{"compound": "B₂Al₄AsSb₅", "space_group": "P3m1, no. 156", "method": "r2SCAN", "average volume per atom [Å3/atom]": 25}
{"compound": "NaAcSeTe", "space_group": "R3m, no. 160", "method": "optB88-vdW", "average volume per atom [Å3/atom]": 33}
{"compound": "cubic perovskite CsCaCl3", "space_group": "Pm-3m", "method": "PBEsol+D3(BJ)", "average volume per atom [Å3/atom]": 29}
{"compound": "Nb₂Pd", "space_group": "I4/mcm, no. 140", "method": "r2SCAN", "average volume per atom [Å3/atom]": 17}